DFT results

* GaH8LiN4 in P2_1: r2SCAN+rVV10 electron mass (along b) 0.44 m_e, electron mass (at 18° from the normal to the bc plane) 0.45 m_e, electron mass (at 18° from c) 0.51 m_e
* Cs2HfCl5F in I4mm: r2SCAN+rVV10 nearest neighbours (Hf–F) 1.95 Å, nearest neighbours (Hf–Cl) 2.46 Å, nearest neighbours (Cs–Cl) 3.60 Å
* CeCsF2Se in Cmcm: r2SCAN+rVV10 energy of formation -3.12 eV/atom
* Y2Au3Zn2 in Cmcm: DFT (r2SCAN) electrons per atom (filled shells, Y 4d) 2.2, band centre from the Fermi level (filled shells, Y 4d) -2.69 eV, electrons per atom (filled shells, Au 5d) 9.6, band centre from the Fermi level (filled shells, Au 5d) -5.19 eV, electrons per atom (filled shells, Zn 3d) 10, band centre from the Fermi level (filled shells, Zn 3d) -7.57 eV
* NiRuZnGe in Pmmm: DFT (r2SCAN) absorption of a small sphere in water (400 to 700 nm) 18 μm²/μm³, absorption of a small sphere in water (700 to 1350 nm) 4.9 μm²/μm³
* Co3IrSe8 in C2/m, Mössbauer hyperfine parameters of 193Ir: r2SCAN+rVV10 isomer shift against Ir metal (Ir) -0.28 mm/s
* LaMn3Ge2 in P63/mmc: DFT (r2SCAN) electrons per atom (filled shells, Ge 4s) 1.5, band centre from the Fermi level (filled shells, Ge 4s) -8.92 eV, electrons per atom (filled shells, Ge 4p) 3.4, band centre from the Fermi level (filled shells, Ge 4p) -2.86 eV
* As2Cu3KLi2 in R-3m: r2SCAN shifted to the HSE06 gap computed onset above band gap 0.07 eV, onset of direct absorption at 10 per μm 1.69 eV, direct absorption at 589 nm 70 per μm, efficiency of an ideal solar cell 0.5 μm thick by direct absorption 25.4 %
* NbRu2Sn in I4/mmm: DFT (r2SCAN) mean Bader basin volume (Ru) 17.7 Å³, mean Bader basin volume (Nb) 13.2 Å³, mean Bader basin volume (Sn) 15.9 Å³
* BaGa9Ru2 in P6/mmm: DFT (r2SCAN) interband ε2 (0.5 eV) 33, interband ε2 (0.75 eV) 16, interband ε2 (1 eV) 19, interband ε2 (1.25 eV) 16, interband ε2 (1.5 eV) 22, interband ε2 (2 eV) 27
* Ac(BH4)3 in Fm-3c: DFT (r2SCAN) energy above hull 0.0 meV/atom, cohesive energy 3.49 eV/atom, density 2.05 g/cm³, formation energy with spin-orbit coupling -0.354 eV/atom
* Ag2Cl3Cs in Immm: r2SCAN+rVV10 shifted to the HSE06 gap refractive index at long wavelengths 1.84, electronic permittivity 3.37, refractive index at 589 nm 1.88, birefringence at long wavelengths 0.037, birefringence at 589 nm 0.043, Abbe number 30